Computed values

amorphous Ta2O5 with 4.7 OH per nm², reaction O-H* + Hf(NMe2)4 → O-Hf(NMe2)3* + HNMe2 (Hf(NMe2)4 = tetrakis(dimethylamido)hafnium) at a full inhibitor layer of bis(dimethylamino)dimethylsilane (bound by SiMe2(NMe2)2 + H* → SiC4H12N* + C2H7N; 3.1 per nm²), less one molecule per cell,, 1.27 nm² cell by optB88-vdW//r2SCAN+rVV10 (remark: not checked against measurements; one patch of a glass that a learned potential made; the slab has a lower form) => reaction energy (from the separated reactants to the adsorbed products) -1.61 eV, reaction energy (from the separated reactants to the separated products) -1.38 eV
CH₂C(O)CHCHC(CC)CC* + O* → CH₂C(O)CHCC(CC)CC* + OH* on Ru(101̄1) by optB88-vdW//rev-vdW-DF2 (remark: not checked against measurements) => reaction energy (each species adsorbed separately) 0.71 eV
clean (001) surface of anatase TiO₂, etch step F2(g) → F (on 1 O and 2 Ti) + F (on 1 Ti) (F2 breaking its F-F bond), surface area of 1.28 nm² per cell by HSE06-D3(BJ)//r2SCAN+rVV10 (remark: not checked against measurements) => reaction energy (from the separated reactants to the product) -3.47 eV
reaction HBr* + O* → OH* + Br* on Si-terminated hexagonal MoSi2(10-11) by r2SCAN+rVV10//rev-vdW-DF2 (remark: not checked against measurements; the surface itself rearranges) => reaction energy (each species adsorbed separately) -1.55 eV